Simulation summary

Task: estimate the ωB97X-D3(BJ) result for the gas-phase TS for Al(CH3)3 + Si(OH)2(OSiH3)2 → Al(OSi(OH)(OSiH3)2)(CH3)2 + CH4 (singlet path; second reactant: a molecular model of a geminal silanol; surface modeled: silica).
Answer: magnitude of the imaginary frequency 1098 cm-1, Al-H distance (additional bond between the two reactants) 1.82 Å, Al-H Mayer bond order (additional bond between the two reactants) 0.15 and total Hirshfeld charge on the first reactant's atoms -0.02 e

Task: estimate the ωB97X-D3(BJ) result for the transition state of the gas-phase protolysis WCl5 + CH3CH(CH3)OH → W(CH3CH(CH3)O)Cl4 + HCl (doublet path).
Answer: magnitude of the imaginary frequency 910 cm-1, total Hirshfeld charge on the first reactant's atoms -0.14 e and net spin population on the first reactant's atoms 1.00

Task: estimate the ωB97X-D3(BJ) result for the transition state of the gas-phase reaction Mo(CO)5 + Si(OH)(CH3)(OSiH3)2 → MoH(OSi(CH3)(OSiH3)2)(CO)5 (singlet path; second reactant: a molecular model of a silanol beside a methyl; surface modeled: a low-k organosilicate).
Answer: magnitude of the imaginary frequency 1191 cm-1, C-H distance (additional bond between the two reactants) 1.67 Å, C-H Mayer bond order (additional bond between the two reactants) 0.21 and total Hirshfeld charge on the first reactant's atoms 0.30 e

Q: What does ωB97X-D3(BJ) give for the gas-phase abstraction TS connecting the reactants MoF6 + CH3 to the products MoF5 + CH3F (doublet-state reaction)?
A: The magnitude of the imaginary frequency is 644 cm-1, the Mo-C distance (additional bond between the two reactants) is 3.50 Å, the Mo-C Mayer bond order (additional bond between the two reactants) is 0.27, the total Hirshfeld charge on the first reactant's atoms is -0.20 e and the net spin population on the first reactant's atoms is 0.34.

Q: What does ωB97X-D3(BJ) give for the saddle point of the gas-phase PtCl2(CO)2 + CH3CH(CH3)OH → Pt(CH3CH(CH3)O)Cl(CO)2 + HCl protolysis step (reaction step 1 of 2 on the singlet potential energy surface)?
A: The magnitude of the imaginary frequency is 130 cm-1 and the total Hirshfeld charge on the first reactant's atoms is -0.08 e.

Task: estimate the ωB97X-D3(BJ) result for the transition state of the gas-phase reaction Ru(chd)(CO)2 + HOSiH2OSiH2OH → RuH(OSiH2OSiH2OH)(chd)(CO)2 (singlet path; second reactant: a molecular model of a pair of neighbouring silanols; surface modeled: silica; chd: 1,3-cyclohexadiene).
Answer: magnitude of the imaginary frequency 1219 cm-1 and total Hirshfeld charge on the first reactant's atoms 0.29 e

Task: estimate the ωB97X-D3(BJ) result for the transition state for the gas-phase protolysis reaction TiF4 + H2O2 → Ti(OOH)F3 + HF (on the singlet potential energy surface).
Answer: magnitude of the imaginary frequency 489 cm-1 and total Hirshfeld charge on the first reactant's atoms -0.15 e

Task: estimate the ωB97X-D3(BJ) result for the transition state of the gas-phase abstraction SiH(CH3)3 + O → SiH(CH2)(CH3)2 + OH (triplet path).
Answer: magnitude of the imaginary frequency 1526 cm-1, total Hirshfeld charge on the first reactant's atoms 0.13 e and net spin population on the first reactant's atoms 0.55

Task: estimate the ωB97X-D3(BJ) result for the transition state of the gas-phase oxidative addition RhCp + CH3OH → RhH(CH3O)Cp (on the singlet potential energy surface).
Answer: magnitude of the imaginary frequency 1294 cm-1, Rh-C distance (additional bond between the two reactants) 2.31 Å, Rh-C Mayer bond order (additional bond between the two reactants) 0.24, Rh-H distance (additional bond between the two reactants) 1.86 Å, Rh-H Mayer bond order (additional bond between the two reactants) 0.23 and total Hirshfeld charge on the first reactant's atoms 0.09 e

Task: estimate the ωB97X-D3(BJ) result for the transition structure for gas-phase silyl-group transfer between WCl5 and SiH2Cl2 to form W(SiHCl2)Cl4 and HCl (doublet-state reaction).
Answer: magnitude of the imaginary frequency 897 cm-1, W-H distance (additional bond between the two reactants) 1.93 Å, W-H Mayer bond order (additional bond between the two reactants) 0.24, Cl-Si distance (additional bond between the two reactants) 2.86 Å, Cl-Si Mayer bond order (additional bond between the two reactants) 0.14 and total Hirshfeld charge on the first reactant's atoms 0.01 e

Task: estimate the ωB97X-D3(BJ) result for the gas-phase insertion transition state [MoOCl3···SiCl2]‡ leading to MoO(SiCl3)Cl2 (doublet path, step 2 of 2).
Answer: magnitude of the imaginary frequency 111 cm-1, total Hirshfeld charge on the first reactant's atoms -0.10 e and net spin population on the first reactant's atoms 0.98

Task: estimate the ωB97X-D3(BJ) result for the transition state of the gas-phase reaction MoH2Cp2 + SiH3NHSiH3 → MoH(N(SiH3)2)Cp2 + H2 (singlet path; second reactant: a molecular model of an imide bridge; surface modeled: silicon nitride).
Answer: magnitude of the imaginary frequency 642 cm-1, Mo-H distance (additional bond between the two reactants) 2.36 Å, Mo-H Mayer bond order (additional bond between the two reactants) 0.18 and total Hirshfeld charge on the first reactant's atoms 0.66 e

Q: What does ωB97X-D3(BJ) give for the transition state of the gas-phase protolysis SiCl4 + H2O2 → SiCl3OOH + HCl (singlet path)?
A: The magnitude of the imaginary frequency is 556 cm-1 and the total Hirshfeld charge on the first reactant's atoms is -0.14 e.

Q: What does ωB97X-D3(BJ) give for the transition state for the gas-phase protolysis reaction BBr3 + N2H4 → BBr2NHNH2 + HBr (on the singlet potential energy surface)?
A: The magnitude of the imaginary frequency is 492 cm-1 and the total Hirshfeld charge on the first reactant's atoms is -0.28 e.

Task: estimate the ωB97X-D3(BJ) result for the transition structure for gas-phase silyl-group transfer between CuCl and SiH2Cl2 to form Cu(SiHCl2) and HCl (on the singlet potential energy surface).
Answer: magnitude of the imaginary frequency 954 cm-1, Cu-H distance (additional bond between the two reactants) 1.46 Å, Cu-H Mayer bond order (additional bond between the two reactants) 0.58 and total Hirshfeld charge on the first reactant's atoms 0.15 e

Q: What does ωB97X-D3(BJ) give for the transition state of the gas-phase reaction MoO2Br2 + HOSiH2OSiH2OH → MoO2(OSiH2OSiH2OH)Br + HBr (singlet path; second reactant: a molecular model of a pair of neighbouring silanols; surface modeled: silica) (remark: another of the model's groups binds in the highest saddle, which may lie too low)?
A: The magnitude of the imaginary frequency is 611 cm-1, the Mo-O distance (additional bond between the two reactants) is 2.42 Å, the Mo-O Mayer bond order (additional bond between the two reactants) is 0.25 and the total Hirshfeld charge on the first reactant's atoms is -0.05 e.

Task: estimate the ωB97X-D3(BJ) result for the transition state of the gas-phase reaction Hf(CH3)2Cp2 + Si(OH)(CH3)(OSiH3)2 → Hf(OSi(CH3)(OSiH3)2)(CH3)Cp2 + CH4 (singlet path; second reactant: a molecular model of a silanol beside a methyl; surface modeled: a low-k organosilicate).
Answer: magnitude of the imaginary frequency 363 cm-1, Hf-H distance (additional bond between the two reactants) 2.23 Å, Hf-H Mayer bond order (additional bond between the two reactants) 0.14 and total Hirshfeld charge on the first reactant's atoms 0.04 e

Q: What does ωB97X-D3(BJ) give for the transition state of the gas-phase ligand exchange Ir(acac)(CO)2 + AlH3 → IrH(CO)2 + AlH2(acac) (singlet path, step 1 of 2; acac: acetylacetonate)?
A: The magnitude of the imaginary frequency is 57 cm-1, the Ir-Al distance (additional bond between the two reactants) is 2.78 Å, the Ir-Al Mayer bond order (additional bond between the two reactants) is 0.15 and the total Hirshfeld charge on the first reactant's atoms is 0.15 e.

Task: estimate the ωB97X-D3(BJ) result for the gas-phase addition TS for MoO2F2 + HCHO → Mo(HCOO)(OH)F2 (step 2 of 2 along the triplet reaction coordinate).
Answer: magnitude of the imaginary frequency 2099 cm-1, total Hirshfeld charge on the first reactant's atoms -0.10 e and net spin population on the first reactant's atoms 1.27

Task: estimate the ωB97X-D3(BJ) result for the gas-phase addition TS for MoO2Cl2 + HCHO → Mo(HCOO)(OH)Cl2 (step 2 of 2 along the triplet reaction coordinate).
Answer: magnitude of the imaginary frequency 2122 cm-1, total Hirshfeld charge on the first reactant's atoms -0.10 e and net spin population on the first reactant's atoms 1.27

Q: What does ωB97X-D3(BJ) give for the transition state of the gas-phase reaction HfCp2Cl2 + HOSiH2OSiH2OH → Hf(OSiH2OSiH2OH)CpCl2 + CpH (singlet path, step 2 of 2; path: direct proton transfer from the second OH; second reactant: a molecular model of a pair of neighbouring silanols; surface modeled: silica)?
A: The magnitude of the imaginary frequency is 1021 cm-1, the Hf-O distance (additional bond between the two reactants) is 2.19 Å, the Hf-O Mayer bond order (additional bond between the two reactants) is 0.52 and the total Hirshfeld charge on the first reactant's atoms is 0.17 e.

Q: What does ωB97X-D3(BJ) give for the transition state of the gas-phase oxidative addition Ru(tmm)(CO)2 + HI → RuH(tmm)I(CO)2 (singlet path; tmm: trimethylenemethane)?
A: The magnitude of the imaginary frequency is 605 cm-1 and the total Hirshfeld charge on the first reactant's atoms is -0.15 e.

Q: What does ωB97X-D3(BJ) give for the transition state of the gas-phase oxidative addition Mo(CH2CHCH2)Cp(CO) + Si2H6 → Mo(CH2CHCH2)(SiH3)2Cp(CO) (singlet path, step 2 of 2)?
A: The magnitude of the imaginary frequency is 149 cm-1, the C-Si distance (additional bond between the two reactants) is 2.75 Å, the C-Si Mayer bond order (additional bond between the two reactants) is 0.13 and the total Hirshfeld charge on the first reactant's atoms is 0.31 e.

Task: estimate the ωB97X-D3(BJ) result for the transition state of the gas-phase abstraction WH2Cp2 + NH2 → WHCp2 + NH3 (doublet-state reaction).
Answer: magnitude of the imaginary frequency 208 cm-1, W-N distance (additional bond between the two reactants) 3.51 Å, W-N Mayer bond order (additional bond between the two reactants) 0.13, total Hirshfeld charge on the first reactant's atoms 0.07 e and net spin population on the first reactant's atoms 0.19

Q: What does ωB97X-D3(BJ) give for the transition state for the gas-phase ligand-exchange reaction VOCl3 + BH3 → VH(O)Cl2 + BH2Cl (reaction step 2 of 2 on the singlet potential energy surface)?
A: The magnitude of the imaginary frequency is 239 cm-1, the V-B distance (additional bond between the two reactants) is 2.31 Å, the V-B Mayer bond order (additional bond between the two reactants) is 0.36 and the total Hirshfeld charge on the first reactant's atoms is 0.10 e.

Task: estimate the ωB97X-D3(BJ) result for the gas-phase addition TS for MoO2Br2 + N2H4 → MoO(NH2NH)(OH)Br2 (on the singlet potential energy surface).
Answer: magnitude of the imaginary frequency 1529 cm-1 and total Hirshfeld charge on the first reactant's atoms -0.21 e

Task: estimate the ωB97X-D3(BJ) result for the transition state of the gas-phase silylation AlH(CH3)2 + Si2H6 → AlH(SiH3)(CH3) + SiH3CH3 (singlet path).
Answer: magnitude of the imaginary frequency 350 cm-1, Al-Si distance (additional bond between the two reactants) 2.60 Å, Al-Si Mayer bond order (additional bond between the two reactants) 0.34 and total Hirshfeld charge on the first reactant's atoms -0.01 e

Task: estimate the ωB97X-D3(BJ) result for the transition state of the gas-phase reaction Mo(CO)5 + cyclo[NHSiH2NHSiH2] → MoH(cyclo[NSiH2NHSiH2])(CO)5 (singlet path; second reactant: a molecular model of a silazane ring of two Si; surface modeled: silicon nitride).
Answer: magnitude of the imaginary frequency 1066 cm-1, C-H distance (additional bond between the two reactants) 1.75 Å, C-H Mayer bond order (additional bond between the two reactants) 0.18 and total Hirshfeld charge on the first reactant's atoms 0.27 e

Q: What does ωB97X-D3(BJ) give for the transition state of the gas-phase reaction Hf(CH3O)3Cp + B(OH)(OSiH3)2 → Hf(OB(OSiH3)2)(CH3O)2Cp + CH3OH (singlet path; second reactant: a molecular model of boron's hydroxyl; surface modeled: silica)?
A: The magnitude of the imaginary frequency is 832 cm-1 and the total Hirshfeld charge on the first reactant's atoms is 0.16 e.

Q: What does ωB97X-D3(BJ) give for the gas-phase [SiCl(CH3)3···Si(NH2)(OSiH3)3]‡ transition state en route to Si(CH3)3(NHSi(OSiH3)3) + HCl (singlet path, step 2 of 2; second reactant: a molecular model of an amino group on oxide; surface modeled: silicon oxynitride)?
A: The magnitude of the imaginary frequency is 568 cm-1 and the total Hirshfeld charge on the first reactant's atoms is -0.03 e.

Q: What does ωB97X-D3(BJ) give for the transition state of the gas-phase reaction Ru(cymene) + Si(OH)(NH2)3 → RuH(OSi(NH2)3)(cymene) (singlet path; second reactant: a molecular model of a silanol on nitride; surface modeled: silicon nitride; cymene: p-cymene) (remark: another of the model's groups binds in the highest saddle, which may lie too low)?
A: The magnitude of the imaginary frequency is 1105 cm-1, the Ru-N distance (additional bond between the two reactants) is 2.20 Å, the Ru-N Mayer bond order (additional bond between the two reactants) is 0.40 and the total Hirshfeld charge on the first reactant's atoms is 0.06 e.

Q: What does ωB97X-D3(BJ) give for the transition state of the gas-phase protolysis Pt(MeCp)(CH3)3 + HCl → Pt(MeCp)(CH3)2Cl + CH4 (singlet path, step 2 of 2)?
A: The magnitude of the imaginary frequency is 81 cm-1, the Pt-H distance (additional bond between the two reactants) is 1.96 Å, the Pt-H Mayer bond order (additional bond between the two reactants) is 0.17 and the total Hirshfeld charge on the first reactant's atoms is 0.58 e.